First-principles data

wurtzite CdSe (P63mc), interstitial Pd / G0W0@r²SCAN + r²SCAN+rVV10 relaxation energies (remark: a lower state may be missing; spin-orbit coupling matters here, and is left out; less sure for a partly filled d or f shell; not converged with the cell's size; not checked against measurements) / donor level (1+/0) above E_v: 0.73 eV
MgZn₇Se₈ (F4̄3m), point defect Bi_Mg, ordered phase of the alloy / HSE06 (remark: spin-orbit coupling matters here, and is left out; the host's gap may be too narrow) / donor level (1+/0) above E_v: 2.18 eV / donor level (1+/0) below E_c: 0.31 eV